Calculated properties

[binary-encounter-Bethe (BEB) theory on G0W0 levels//ωB97X-D3(BJ)] gaseous SiF(OMe)3, name: fluorotrimethoxysilane (remark: not checked against measurements): total electron-impact ionization cross section Q_ion(12 eV) = 0.0939 Å², total electron-impact ionization cross section Q_ion(15 eV) = 1.21 Å², total electron-impact ionization cross section Q_ion(20 eV) = 4.43 Å², total electron-impact ionization cross section Q_ion(30 eV) = 10.0 Å², total electron-impact ionization cross section Q_ion(50 eV) = 15.4 Å², total electron-impact ionization cross section Q_ion(70 eV) = 17.0 Å²
[RPBE//rev-vdW-DF2] AlH(CH3)Cl on η2-CuAl(001) with mixed Al/Cu termination (cell axes ordered b < c < a) (remark: the same calculation in rev-vdW-DF2 missed its lab check on binding energies): adsorption Gibbs free energy ΔG_ads(T, p) at T = 200 °C and p = 10 Pa, harmonic approximation = -0.01 eV, adsorption Gibbs free energy ΔG_ads(T, p) at T = 300 °C and p = 10 Pa, harmonic approximation = 0.26 eV, adsorption Gibbs free energy ΔG_ads(T, p) at T = 400 °C and p = 10 Pa, harmonic approximation = 0.53 eV
[rev-vdW-DF2 on r2SCAN+rVV10 geometries] non-crystalline SiO2 of normal mass density from a bond-switching simulation, one Cl2 molecule, at one cell's bottleneck, in a ring of 7 Si and 7 O atoms, centred 1.94 Å from the nearest atom of the undisturbed glass, closest contact Cl to O 2.66 Å (remark: not checked against measurements; the glass is a bond-switching model): activation energy for permeation, from the gas phase to the top of the easiest path through the glass = 1.79 eV, activation energy for diffusion, from the most stable site to the top of the easiest path through the glass = 2.33 eV
[RPBE at r2SCAN's lattice] baddeleyite (ZrO2), N–N complex (N(O)–N(O)), charge state +1, 3-fold coordinated O site, C1 symmetry: N-N bond distance at the defect site = 1.354 Å